Computed values

* SnPd3Sr3 (1 7 0) in Cmcm, #63: r²SCAN+rVV10 work function Φ 2.7 eV
* Zr4ScN4 (0 0 1) in C2/m, #12: DFT-r2SCAN work function Φ 3.3 eV
* Ga2AgSc3 (10-18) in P-3m1, #164: DFT-r2SCAN work function Φ 3.6 eV
* PdNiSi2 (1 1 -1) in P2_1/m, #11, spin polarization neglected: DFT-r2SCAN work function Φ 4.8 eV
* BeHo6S5 (0 1 0) in C2/m, #12: DFT-r2SCAN work function Φ 2.6 eV
* Nb4Ru in R-3m, (12-35) surface: DFT-r2SCAN work function Φ 3.8 eV
* Al2Co3Si (1 0 3) in P4/mmm, #123: DFT-r2SCAN work function Φ 4.8 eV
* NaCl-type LaO (3 1 1): DFT-r2SCAN work function Φ 2.4 eV
* AuSc3O (0 0 1) in Imma, #74: DFT-r2SCAN work function Φ 2.9 eV
* rock-salt LaSe (1 0 0): DFT-r2SCAN work function Φ 2.4 eV
* Co6Ta2B (2 1 1) in Fm-3m, #225: DFT-r2SCAN work function Φ 4.7 eV
* NiSc2Si (0 1 2) in P2_1/m, #11, spin polarization neglected: r²SCAN+rVV10 work function Φ 3.5 eV
* HfLa6O12 (31-42) in R-3, #148: DFT-r2SCAN work function Φ 4.5 eV
* α-MoSi2 (1 1 0) in I4/mmm, #139: DFT-r2SCAN work function Φ 4.1 eV [observed: MoSi2 (I4/mmm): work function = 4.73 eV]
* Ga6Y (2 0 1) in P4/nbm, #125: DFT-r2SCAN work function Φ 4.2 eV
* anti-NiAs-type RhB (10-12): DFT-r2SCAN work function Φ 5.0 eV
* Ca3Au2Bi2 in Cmmm, (131) surface: DFT-PBEsol work function Φ 3.5 eV
* Sn4Au4Ba3 (1 0 1) in Immm, #71: DFT-r2SCAN work function Φ 2.5 eV
* L10-ordered GaMn (2 0 1): r²SCAN+rVV10 work function Φ 4.4 eV
* YSe5 (0 1 0) in Cmcm, #63: r²SCAN+rVV10 work function Φ 6.0 eV
* Pd3Mg2Sc3 (0001) in P6_3/mcm, #193: DFT-r2SCAN work function Φ 3.5 eV
* La3Pd2Sn3 in Cmcm, (010) surface: DFT-r2SCAN work function Φ 2.9 eV
* In3Hg4 (0 1 -3) in P-1, #2: DFT-r2SCAN work function Φ 3.9 eV
* OsTa8 (0001) in R-3, #148: r²SCAN+rVV10 work function Φ 3.8 eV
* GaCo6Mn5 (1 3 2) in Cmmm, #65: DFT-r2SCAN work function Φ 4.4 eV
* TcTi (2 1 1) in Pm-3m, #221: DFT-r2SCAN work function Φ 4.0 eV
* PdCu5Al2 in Pbam, (201) surface: DFT-r2SCAN work function Φ 4.8 eV
* Pd5Ni4 (1 0 3) in Immm, #71: r²SCAN+rVV10 work function Φ 4.9 eV
* Cd3Na (0 0 1) in Fm-3m, #225: r²SCAN+rVV10 work function Φ 3.1 eV
* Pd2SnBi in Pmmn, (012) surface: r²SCAN+rVV10 work function Φ 4.5 eV
* Ru4TaHf3 (1 0 4) in P4/mmm, #123: DFT-r2SCAN work function Φ 4.5 eV
* Ni4Sc3Si4 (1 2 1) in Immm, #71, spin polarization neglected: r²SCAN+rVV10 work function Φ 4.3 eV